r²SCAN+rVV10 predicts that substitutional Si on the In site in CaYAgIn [F-43m] (1 in 8) has an electronic DOS in a window of about ±0.4 eV centered on the Fermi energy of 0.453 states/eV per atom.

LDA gives a Zr₃Se₄(110) slab [C2/m] (10.4 Å film) a calculated energy band gap of 0.00 eV.

r²SCAN predicts that the (100) surface of Ir2PdSi2 [P4/mbm] (17.5 Å film) has a surface energy per unit area of 2.20 J m⁻².

r²SCAN gives substitutional P on the Sb site (site 3 of 4) in Ga₂AsSb [P1] (1 in 8) a lattice parameter a of 4.150 angstrom, a unit cell dimension b of 7.164 angstrom, a c lattice constant of 14.35 angstrom, a ⟨d⟩ from the doped site to its 4 NNs of 2.424 angstrom and a ΔV/V (per-atom volumes) of -2.153 %.